Simulation summary

We ran r²SCAN on a Ga atom (bonded to 4 O; 3.56 Å from the defect) at interstitial H (charge +1; as a hydroxyl; nearest metals Ga at 2.3 Å, Zn at 2.5 Å, Zn at 2.6 Å, Ga at 2.6 Å and Zn at 2.8 Å) in InGaZnO$_{4}$ quenched into the amorphous state at 270 K ps⁻¹ (remark: not checked against measurements; a learned potential made the glass; includes a lasting rearrangement of the glass; without the cell's charged background, about 0.2 eV higher per unit of positive charge; with the core hole its sign may differ) and found that its Ga 1s binding energy shift in the initial-state approximation, relative to the Ga mean in the pristine film is 0.13 eV and its Ga 1s binding energy shift in the initial-state approximation, relative to the same atom without the defect is 0.41 eV.